Simulation summary

According to r²SCAN, an aluminum dopant on a gallium site in V6PtGa [Pm-3, #200] (1-in-4 replacement) has a density of states within about 0.4 eV of the Fermi level of 1.115 states/eV per atom.
According to r²SCAN, an arsenic dopant on a germanium site in Au3Cu2Ge [P4/mmm, #123] (1-in-4 replacement) has a lattice constant a of 3.150 Å, a lattice constant c of 9.528 Å, a mean distance from the doped site to its 14 nearest neighbours of 3.019 Å and a change in volume per atom of 0.283 %.
According to HSE06, a neutral niobium vacancy (14-fold site) in Nb6WPt [I4/mmm, #139] (simulation box of 32 atoms) has a density of states within about 0.4 eV of the Fermi level of 0.690 states/eV per atom.
When NbS2 (rhombohedral, R3m) is measured, the density is 4.4 g/cm³ (298 K). At the r2SCAN+D3(BJ) level, NbS2 [Cmcm, #63] shows a lattice constant a of 3.329 Å, a lattice constant b of 5.768 Å, a lattice constant c of 11.93 Å, a density of 4.553 g/cm³, a mean distance to the nearest neighbour of 2.469 Å and a mean distance from Nb to its 6 nearest neighbours of 2.470 Å.
At the r2SCAN+SOC level, Y2ScGe2 [P4/mbm, #127] (remark: doubtful: it includes the strain energy of another functional's geometry) shows a formation energy of -0.95 eV/atom.
According to GGA-PBEsol, LaCO(010) [C2/m, #12] (t_film = 7.9 Å) has an electron affinity of 1.83 eV.
According to EAM (force field), Co2Pd3Ni4 [C2/m, #12] has a volume of 12.5 Å³/atom.
At the r²SCAN level, K2PdSSe [Cm, #8] shows a volume of 25.7 Å³/atom.
At the HSE06 level, a mercury dopant on a zinc site (site 3 of 3) in CaZn11 [I41/amd, #141] (1-in-22 replacement) shows a density of states within about 0.4 eV of the Fermi level of 0.179 states/eV per atom.
At the HSE06 level, ZnIr2Sn2(11-20) [P-3m1, #164] (t_film = 8.7 Å) shows a density of states within about 0.2 eV of the Fermi level of 0.341 states/eV per atom.
According to r²SCAN, a neutral lanthanum vacancy (next to 4 Ge, 4 La, 8 Ni and 6 P) in La2Ni4GeP3 [P4mm, #99] (30 atoms per supercell, pure elements as reference) has a formation energy of 4.42 eV.
At the GGA-PBEsol level, SrAg2Te2(11-20) [P-3m1, #164] (t_film = 11.6 Å) shows an ionization potential of 4.32 eV.
According to HSE06, the (11-20) surface of AgAl7 [R-3m] (7.2 Å film) has a work function of 4.02 eV.
According to r²SCAN, Ba2HoTaO6 [I4/m] has a largest spin moment on one atom of 3.913 μB.
At the r²SCAN level, a nanosheet of Nb2WS5Se [Cm, #8] (number of layers: 2) shows a density of states within about 0.2 eV of the Fermi level of 0.615 states/eV per atom.
According to HSE06, a neutral La-on-Sc antisite in La2Sc2Ge2N [I4/mmm] (35-atom cell, from the pure elements) (remark: doubtful: it includes the strain energy of another functional's geometry) has a formation energy of 1.79 eV.